First-principles data

When cubic gallium antimonide ((001) biaxial strain, ε = +1%) is calculated with DFT-LDA, the ΔE vs. the undeformed cell is 1.427 meV per atom and the avg. in-plane stress (+ = tension) is 0.809 GPa.

We ran MACE-MPA-0 (machine-learned potential) on delta-molybdenum mononitride (P63mc) (+2% uniaxial strain parallel to [0001]) (remark: doubtful) and found that its ΔE vs. the undeformed cell is 8.246 meV per atom and its uniaxial tensile stress (negative in compression) is 13.60 GPa.

When hcp ruthenium (P63/mmc) ((10-10) biaxial strain, ε = -1.5%) is calculated with PET-OMAD-S (machine-learned potential), the ΔE vs. the undeformed cell is 13.60 meV per atom and the avg. in-plane stress (+ = tension) is -11.29 GPa.

When Yb2SO (P4/mmm) ((001) biaxial strain, ε = +1%) is calculated with DFT (PBE) (remark: 4f levels left out), the ΔE vs. the undeformed cell is 2.202 meV per atom and the avg. in-plane stress (+ = tension) is 1.911 GPa.

We ran DFT-LDA on In3AlO6 (R3) ((0001) biaxial strain, ε = +0.8%) and found that its ΔE vs. the undeformed cell is 1.594 meV per atom and its avg. in-plane stress (+ = tension) is 3.082 GPa.

When orthorhombic iron(II) disulfide ((001) biaxial strain, ε = +1%) is calculated with DFT (PBE), the ΔE vs. the undeformed cell is 2.748 meV per atom and the avg. in-plane stress (+ = tension) is 3.380 GPa.

When SiGe (P63/mmc) (-1.2% uniaxial strain parallel to [11-20]) is calculated with DFT (PBEsol), the ΔE vs. the undeformed cell is 1.484 meV per atom and the uniaxial tensile stress (negative in compression) is -1.820 GPa.

We ran SevenNet-0+D3(BJ) (machine-learned potential) on BiIn2SbTe6 (R3m) ((001) biaxial strain, ε = -1%) and found that its ΔE vs. the undeformed cell is 1.014 meV per atom and its avg. in-plane stress (+ = tension) is -0.522 GPa.